{"formula": "trigonal Sn2Ge5Si5", "sg": "P3m1", "case": "neutral Va_{Ge} center (site 1 of 5), cell size N_atoms = 36", "xc": "HSE06", "remark": "doubtful: the step to a band edge, which was taken from another method's bands, may not hold here", "calculated energy of the lowest unoccupied state relative to the highest occupied state [eV]": 0.000}
{"formula": "cinnabar cadmium telluride", "case": "Sb_{Te} center, site fraction 1/12", "xc": "PBEsol", "calculated energy of the lowest unoccupied state relative to the highest occupied state [eV]": 0.000}
{"formula": "In3Ga3As5Sb", "sg": "P3m1", "case": "neutral Ga vacancy (site 2 of 3), 36-atom cell", "xc": "LDA", "remark": "doubtful: the moment doesn't fit the electron count, so bands are partly filled on this k-mesh", "calculated energy of the lowest unoccupied state relative to the highest occupied state [eV]": 0.000}
{"formula": "rhombohedral Zn5STe4", "sg": "R3m", "case": "Sb_{Zn} center (site 2 of 5), site fraction 1/20", "xc": "HSE06", "calculated energy of the lowest unoccupied state relative to the highest occupied state [eV]": 0.888, "net μ_spin per cell [μ_B]": 1, "highest spin moment of any atom [μ_B]": 0.317}
{"formula": "SnSi6C7", "sg": "R3m", "case": "B substituting for C (site 2 of 7), 14.3% B", "xc": "LDA", "calculated energy of the lowest unoccupied state relative to the highest occupied state [eV]": 0.000}
{"formula": "ZB indium(III) arsenide", "xc": "r2SCAN+D4", "calculated energy of the lowest unoccupied state relative to the highest occupied state [eV]": 0.140}
{"formula": "Mg4ZnO5", "sg": "R-3m", "case": "Cu substituting for Zn, 1 in 4", "xc": "revPBE+D3(BJ)", "calculated energy of the lowest unoccupied state relative to the highest occupied state [eV]": 1.381}
{"formula": "Ge2BiSb3Te8", "sg": "P1", "case": "Sn substituting for Ge (site 2 of 2), 1 in 4", "xc": "optB88-vdW", "calculated energy of the lowest unoccupied state relative to the highest occupied state [eV]": 0.000}